DFT results

Q: What does PBEsol give for a substitutional germanium impurity at the silicon site (GeSi) (site 3 of 4) in Ba<sub>3</sub>SrSi<sub>8</sub> (C2/m) (substitution level 1/24)?
A: The substitutional energy is -0.1 eV.

Task: estimate the optB86b-vdW result for hexagonal La<sub>2</sub>O<sub>2</sub>S(11-20) surface (film 8.1 angstroms in thickness).
Answer: ionization energy 4.4 eV

Q: What does PBE+D3(BJ) give for MgPb(100) surface (Pmma) (film 8.0 angstroms in thickness) (remark: doubtful)?
A: The D(E) averaged from about 0.2 eV below to about 0.2 eV above E<sub>F</sub> is 0.601 states/eV per atom.

Task: estimate the PBE+D3(BJ) result for the neutral lithium interstitial (Li<sub>i</sub>) in ZrTe<sub>2</sub> (P-3m1) (27-atom supercell, Te-rich conditions).
Answer: formation enthalpy -1.5 eV